Na2CsBN2 (I4/mmm, tetragonal) was studied in PBEsol, where its total (electronic + ionic) dielectric constant equals 10.6.